First-principles data

1. Pb₃CdTe₄ (I4/mmm): PET-OMat-S (machine-learned potential) highest Γ-point phonon frequency of the simulation cell 110.9 1/cm, relative energy E_rel (reference: P4/mmm ordering) -0.368 meV atom⁻¹
2. AgLiO (Cmme): SevenNet-0 (machine-learned potential) highest Γ-point phonon frequency of the simulation cell 673.2 1/cm
3. Al₄SeS₃ (P6̄m2): PET-OMat-S+D3(BJ) (machine-learned potential) highest Γ-point phonon frequency of the simulation cell 478.4 1/cm, relative energy E_rel (reference: P3m1 ordering) 0.086 meV atom⁻¹
4. SrPbTi₂O₆ (Imm2), uniaxially strained by +3% along [001], zero transverse strain: MACE-MPA-0 (machine-learned potential) highest Γ-point phonon frequency of the simulation cell 781.0 1/cm, E(ε) − E(0) 5.328 meV atom⁻¹, σ_uniaxial (tensile > 0) 4.118 GPa
5. CsCdI₂Br (Fmmm): PBEsol highest Γ-point phonon frequency of the simulation cell 136.3 1/cm, relative energy E_rel (reference: Pmmm ordering) 18.16 meV atom⁻¹
6. KNbO₃ (Pm3̄m): PBE highest Γ-point phonon frequency of the simulation cell 849.0 1/cm
7. BaPbSn₂O₆ (P4₂/mcm): SevenNet-0 (machine-learned potential) highest Γ-point phonon frequency of the simulation cell 705.5 1/cm, relative energy E_rel (reference: I4̄2m ordering) 8.442 meV atom⁻¹
8. Fe (I4/mmm), biaxial ε_∥ = +0.8%, (001) plane: MACE-MPA-0 (machine-learned potential) highest Γ-point phonon frequency of the simulation cell 119.2 1/cm
9. Li₂CoNiO₄ (I4̄m2): MACE-MPA-0 (machine-learned potential) highest Γ-point phonon frequency of the simulation cell 404.7 1/cm, energy difference with respect to the Imma (form 1) structure 32.91 meV atom⁻¹
10. gray As (R-3m): PET-OMAD-S (machine-learned potential) (remark: doubtful: it relaxed to a cell whose proportions differ from the given one's by over 8%) highest Γ-point phonon frequency of the simulation cell 231.9 1/cm
11. Li2TeO3 (Cmm2): MACE-MPA-0+D3(BJ) (machine-learned potential) highest Γ-point phonon frequency of the simulation cell 718.9 1/cm